First-principles data

- Hf3 S4 Se2 Sn1 Te2, 2D slab: PET-OMAD-S (machine-learned potential) ΔE_mix vs. isostructural 2D Sn2S2SeTe and 2D Hf2S2SeTe 17.09 meV per atom